Computed values

Formula & Method & Result \\
\hline
In0.9375Al0.0625As0.875Sb0.125/In0.6875Al0.25Ga0.0625As0.6875Sb0.3125 heterostructure on a (001) GaSb substrate & HSE06 with spin–orbit coupling & conduction band offset Ec(In0.6875Al0.25Ga0.0625As0.6875Sb0.3125) − Ec(In0.9375Al0.0625As0.875Sb0.125) 0.364 eV; valence band offset Ev(In0.9375Al0.0625As0.875Sb0.125) − Ev(In0.6875Al0.25Ga0.0625As0.6875Sb0.3125) -0.0352 eV; theoretical bandgap of In0.9375Al0.0625As0.875Sb0.125 0.250 eV; theoretical bandgap of In0.6875Al0.25Ga0.0625As0.6875Sb0.3125 0.579 eV \\
Zn0.6875Mg0.3125S0.5625Te0.4375/Cd0.4375Mg0.5625Se heterostructure on a (110) InP substrate & HSE06 with spin–orbit coupling & conduction band offset Ec(Cd0.4375Mg0.5625Se) − Ec(Zn0.6875Mg0.3125S0.5625Te0.4375) -0.252 eV; valence band offset Ev(Zn0.6875Mg0.3125S0.5625Te0.4375) − Ev(Cd0.4375Mg0.5625Se) 0.634 eV; theoretical bandgap of Zn0.6875Mg0.3125S0.5625Te0.4375 2.08 eV; theoretical bandgap of Cd0.4375Mg0.5625Se 2.46 eV \\
Al0.875Ga0.125P/In0.1875Al0.8125P on AlP0.9375Sb0.0625(001) & HSE06 with spin–orbit coupling & conduction band offset Ec(In0.1875Al0.8125P) − Ec(Al0.875Ga0.125P) 0.0816 eV; valence band offset Ev(Al0.875Ga0.125P) − Ev(In0.1875Al0.8125P) -0.0440 eV; theoretical bandgap of Al0.875Ga0.125P 2.16 eV; theoretical bandgap of In0.1875Al0.8125P 2.19 eV \\
β-Al0.75Ga1.25O3/β-Al0.5Ga1.5O3 heterostructure on a (−201) β-Al0.75Ga1.25O3 substrate & a dielectric-dependent hybrid with spin–orbit coupling & conduction band offset Ec(β-Al0.5Ga1.5O3) − Ec(β-Al0.75Ga1.25O3) -0.247 eV; theoretical bandgap of β-Al0.75Ga1.25O3 5.95 eV; theoretical bandgap of β-Al0.5Ga1.5O3 5.61 eV \\